Task: estimate the r²SCAN+rVV10 result for Cs2NaYCl6 [Fm-3m].
Answer: lowest optical phonon frequency at Γ 24 cm-1, highest zone-centre vibrational frequency including the LO shift 314 cm-1 and mean polar phonon frequency 75 cm-1

Q: What does r²SCAN+rVV10 give for CaPtN [Pmmm]?
A: The lowest optical phonon frequency at Γ is 42 cm-1 and the highest Γ-point phonon frequency without LO–TO splitting is 956 cm-1.

Q: What does r²SCAN+rVV10 give for Sb2Se2ICl [Pmn21]?
A: The lowest optical phonon frequency at Γ is -21 cm-1 and the highest zone-centre vibrational frequency including the LO shift is 227 cm-1.

Task: estimate the r²SCAN+rVV10 result for 1T-Sc2CCl2 [P-3m1].
Answer: lowest optical phonon frequency at Γ 129 cm-1, highest zone-centre vibrational frequency including the LO shift 641 cm-1 and mean polar phonon frequency 238 cm-1

Task: estimate the r²SCAN+rVV10 result for KLiBeF4 [R3].
Answer: lowest optical phonon frequency at Γ 43 cm-1 and highest zone-centre vibrational frequency including the LO shift 919 cm-1

Q: What does r²SCAN+rVV10 give for LiAsF6 [R-3]?
A: The lowest optical phonon frequency at Γ is 125 cm-1 and the highest zone-centre vibrational frequency including the LO shift is 759 cm-1.

Task: estimate the r²SCAN+rVV10 result for cubic KSbF6.
Answer: lowest optical phonon frequency at Γ -34 cm-1 and highest zone-centre vibrational frequency including the LO shift 691 cm-1

Q: What does r²SCAN+rVV10 give for Lu2AgCuTe4 [Cm]?
A: The lowest optical phonon frequency at Γ is 40 cm-1 and the frequency of the highest phonon mode is 172 cm-1.

Q: What does r²SCAN+rVV10 give for Be2B3P7O24 [P2/c]?
A: The lowest optical phonon frequency at Γ is 85 cm-1 and the highest zone-centre vibrational frequency including the LO shift is 1369 cm-1.

Task: estimate the r²SCAN+rVV10 result for Y2CI2 [P-3m1].
Answer: lowest optical phonon frequency at Γ 59 cm-1, highest zone-centre vibrational frequency including the LO shift 510 cm-1 and mean polar phonon frequency 119 cm-1

Q: What does r²SCAN+rVV10 give for rhombohedral Bi2Te3?
A: The lowest optical phonon frequency at Γ is 38 cm-1, the highest zone-centre vibrational frequency including the LO shift is 146 cm-1 and the mean polar phonon frequency is 66 cm-1.

Task: estimate the r²SCAN+rVV10 result for AsSeI [P21/c].
Answer: lowest optical phonon frequency at Γ 25 cm-1, highest zone-centre vibrational frequency including the LO shift 268 cm-1 and mean polar phonon frequency 84 cm-1

Task: estimate the r²SCAN+rVV10 result for BeAlF5 [Cmc21].
Answer: lowest optical phonon frequency at Γ 76 cm-1 and highest zone-centre vibrational frequency including the LO shift 958 cm-1

Q: What does r²SCAN+rVV10 give for KBaP [Pnma]?
A: The lowest optical phonon frequency at Γ is 52 cm-1, the highest zone-centre vibrational frequency including the LO shift is 247 cm-1 and the mean polar phonon frequency is 178 cm-1.

Task: estimate the r²SCAN+rVV10 result for RbCl [Pm-3m].
Answer: lowest optical phonon frequency at Γ 116 cm-1, highest zone-centre vibrational frequency including the LO shift 180 cm-1 and mean polar phonon frequency 116 cm-1

Task: estimate the r²SCAN+rVV10 result for PbTeO3 [P21/c].
Answer: lowest optical phonon frequency at Γ 33 cm-1, highest zone-centre vibrational frequency including the LO shift 745 cm-1 and minimum principal static dielectric constant εs,min 17.08

Task: estimate the r²SCAN+D4 result for Hf(CN2)2 [C2/m].
Answer: lowest optical phonon frequency at Γ 146 cm-1 and highest zone-centre vibrational frequency including the LO shift 2293 cm-1

Task: estimate the r²SCAN+rVV10 result for B1 PbSe.
Answer: lowest optical phonon frequency at Γ 44 cm-1 and highest zone-centre vibrational frequency including the LO shift 148 cm-1

Q: What does r²SCAN+rVV10 give for SrSi2B2O8 [Pnma]?
A: The lowest optical phonon frequency at Γ is 85 cm-1 and the highest zone-centre vibrational frequency including the LO shift is 1222 cm-1.

Q: What does r²SCAN+rVV10 give for Li2HgSBr2 [Cmc21]?
A: The lowest optical phonon frequency at Γ is 31 cm-1, the highest zone-centre vibrational frequency including the LO shift is 400 cm-1 and the mean polar phonon frequency is 50 cm-1.

Q: What does r²SCAN+rVV10 give for CsKPtP2 [Cmcm]?
A: The lowest optical phonon frequency at Γ is 49 cm-1 and the highest zone-centre vibrational frequency including the LO shift is 510 cm-1.

Q: What does r²SCAN+rVV10 give for K2PdSeS [C2/m]?
A: The lowest optical phonon frequency at Γ is 65 cm-1 and the highest zone-centre vibrational frequency including the LO shift is 321 cm-1.

Task: estimate the r²SCAN+rVV10 result for CsAuSe3 [C2/c].
Answer: lowest optical phonon frequency at Γ 18 cm-1 and highest zone-centre vibrational frequency including the LO shift 238 cm-1

Task: estimate the r²SCAN+rVV10 result for Tl2CdSe2 [Ibam].
Answer: lowest optical phonon frequency at Γ 23 cm-1 and frequency of the highest phonon mode 189 cm-1

Q: What does r²SCAN+rVV10 give for SrBi2O4 [R-3m]?
A: The lowest optical phonon frequency at Γ is 43 cm-1, the highest zone-centre vibrational frequency including the LO shift is 696 cm-1 and the mean polar phonon frequency is 221 cm-1.

Q: What does r²SCAN+rVV10 give for Pb3IF5 [P4/nmm]?
A: The lowest optical phonon frequency at Γ is 20 cm-1, the highest zone-centre vibrational frequency including the LO shift is 336 cm-1 and the minimum principal static dielectric constant εs,min is 14.74.

Q: What does r²SCAN+rVV10 give for Rb3TaO4 [Pnma]?
A: The lowest optical phonon frequency at Γ is 25 cm-1 and the highest zone-centre vibrational frequency including the LO shift is 849 cm-1.

Task: estimate the r²SCAN+rVV10 result for Cu2ZnTiS4 [I-4].
Answer: lowest optical phonon frequency at Γ 76 cm-1 and highest zone-centre vibrational frequency including the LO shift 443 cm-1

Task: estimate the r²SCAN+rVV10 result for LiAuS2 [P42/mmc].
Answer: lowest optical phonon frequency at Γ 26 cm-1 and highest zone-centre vibrational frequency including the LO shift 478 cm-1

Q: What does r²SCAN+rVV10 give for K3Be4(P3O10)(PO4)2 [P21212]?
A: The lowest optical phonon frequency at Γ is 23 cm-1 and the highest zone-centre vibrational frequency including the LO shift is 1284 cm-1.

Task: estimate the r²SCAN+rVV10 result for NaY3SiS7 [P63].
Answer: lowest optical phonon frequency at Γ 62 cm-1, highest zone-centre vibrational frequency including the LO shift 572 cm-1 and mean polar phonon frequency 149 cm-1

Q: What does r²SCAN+rVV10 give for Pb2HgO2F2 [C2/m]?
A: The lowest optical phonon frequency at Γ is 43 cm-1, the highest zone-centre vibrational frequency including the LO shift is 650 cm-1 and the minimum principal static dielectric constant εs,min is 8.07.